{"compound": "RhZn3Se4", "space_group": "P-43m", "method": "DFT (r2SCAN)", "magnetization M [μ_B/atom]": 0.00}
{"compound": "NiAs-type RhTe", "method": "r2SCAN+rVV10", "magnetization M [μ_B/atom]": 0.00}
{"compound": "Mo5MnY18O36", "space_group": "P1", "method": "r2SCAN+U", "remark": "the magnetic order is undecided", "magnetization M [μ_B/atom]": 0.05}
{"compound": "Ti3La2O9", "space_group": "C2/m", "method": "r2SCAN+rVV10", "magnetization M [μ_B/atom]": 0.00}